| formula | system | theory | remark | initial-state Zn 1s core-level binding energy shift relative to the Zn average in the defect-free film [eV] | Zn 1s binding energy shift in the initial-state approximation, relative to the same atom without the defect [eV] |
|---|---|---|---|---|---|
| a-InGaZnO (In:Ga:Zn = 1:3:6) | Zn atom (bonded to 4 O and 1 H; to 4 O without the defect; 2.11 Å from the defect) at interstitial H (charge -1; as H on metal; nearest metals Zn at 1.7 Å, Ga at 1.9 Å, Zn at 2.1 Å, Ga at 2.4 Å and Zn at 2.9 Å) | r²SCAN | not checked against measurements; a learned potential made the glass; usually not the lowest form at this charge; without the cell's charged background, about 0.2 eV higher per unit of positive charge; with the core hole its sign may differ | -0.07 | -0.01 |
| amorphous InGaZnO4 (cooled at 3 K/ps) | Zn atom (bonded to 4 O; 3.84 Å from the defect) at an O vacancy with one H 2.2 Å away (charge -1; as H on metal; the missing O was bonded to 2 Ga and 1 Zn; the metals nearest to the vacant site are Ga at 1.6 Å, Ga at 1.6 Å, Zn at 2.1 Å, Ga at 3.2 Å and Zn at 3.4 Å) | r²SCAN | not checked against measurements; a learned potential made the glass; metals trap two of the electrons, and in HSE06 such forms are almost never as stable as charge +1; without the cell's charged background, about 0.2 eV higher per unit of positive charge; with the core hole its sign may differ | 0.07 | -0.01 |